At the DFT-r2SCAN level, the Mg interstitial in diamond (carbon) (defect charge of -2) shows a distance from Mg to C (the 4th nearest C) of 1.92 Å, a stretching force constant between Mg and C (the 4th nearest C) of 15.2 eV/Å², a distance from Mg to C (the 5th nearest C) of 2.03 Å, a stretching force constant between Mg and C (the 5th nearest C) of 9.1 eV/Å², a distance from Mg to C (the 6th nearest C) of 2.04 Å and a stretching force constant between Mg and C (the 6th nearest C) of 8.5 eV/Å². According to r2SCAN+rVV10//rev-vdW-DF2, the reaction N2H4* → 2 NH2* on Ir(111) precovered with 2.5 Me-amd per nm² (1.61 nm² cell, Me-amd: N,N'-dimethylacetamidinate) (remark: the same calculation in rev-vdW-DF2 missed its lab check on clean surfaces' barriers) has an activation barrier from the adsorbed reactant of 0.37 eV and a reverse activation barrier from the separately adsorbed products of 1.43 eV. At the optB86b-vdW on r2SCAN geometries level, Cu diffusion via vacancies in AlSc in Pm$\bar{3}$m (on the Sc sublattice, in a pair with one Sc vacancy) (remark: not checked against measurements; may not be converged with the cell's size) shows a solute-vacancy binding energy (positive if they attract) of 0.14 eV. At the r2SCAN molecular dynamics level, one impact of a neutral 50 eV Ar atom on Si(111), with one H on each top Si atom, after 7.8 exchanges per nm² of H for F (incident along the normal, on a line that passes 1.72 Å from F 1.6 Å above the top and 1.72 Å from Si at the top, slab at 0 K, depths below the host's highest atom, negative above it) (remark: the slab is thin for this impact; one trajectory, not a mean) shows a depth of the projectile (at 27.7 fs) of -0.44 Å, a depth of the projectile (at 28.7 fs) of -0.35 Å, a depth of the projectile (at 115.2 fs) of 1.48 Å, a depth of the projectile (at 212.3 fs) of 1.78 Å, a depth of the projectile (at 338.3 fs) of 1.79 Å and a depth of the projectile (at 506.3 fs) of 1.17 Å. According to binary-encounter-Bethe (BEB) theory on G0W0 levels//ωB97X-D3(BJ), gaseous CoF(OH) (name: fluoro(hydroxo)cobalt) (remark: not checked against measurements) has a peak total electron-impact ionization cross section of 6.78 Å² and an electron energy at the peak of the ionization cross section of 114 eV. At the DFT-r2SCAN level, Pt diffusion via vacancies in rhodium silicide in Pnma (at a Si lattice site with a paired Si vacancy, cell axes ordered b < a < c, rich limits bounded by the pure elements or by spontaneously forming vacancies, no competing compounds included) (remark: this method missed its lab check; an upper bound; diffusion in real samples may be far faster) shows an activation energy of diffusion with equilibrium vacancies (Rh-rich) of 1.53 eV and an activation energy of diffusion with equilibrium vacancies (Si-rich) of 3.22 eV. According to r2SCAN on HSE06 geometries, a defect pair of Mg at the Al position and La at the Al position in alpha-alumina in R$\bar{3}$c (charge 0, spin 1/2, about C1 symmetry, nucleus: La with 10 O at 2.14 to 3.01 Å, part of the defect, 4.1 Å from the atom with the most spin) (remark: the isotropic part lacks core polarization) has an isotropic ¹³⁹La hyperfine coupling a of 64.1 MHz and an axial ¹³⁹La hyperfine coupling b (A∥ = a + 2b) of 66.5 MHz. According to RPBE on rescaled r2SCAN geometries, a single B atom inserted into amorphous Ti$_{35}$Al$_{15}$N$_{50}$ (in one cell, at the highest saddle of the easiest endless path, with nearby atoms N 1.37, Ti 2.00, Ti 2.06, Ti 2.18, Ti 2.40 Å away, without zero-point energy) (remark: not checked against measurements; for H in metallic glasses such barriers are mostly above the measured ones; a learned potential made the glass) has an activation energy of permeation (per atom, from α-rhombohedral B) of 2.68 eV.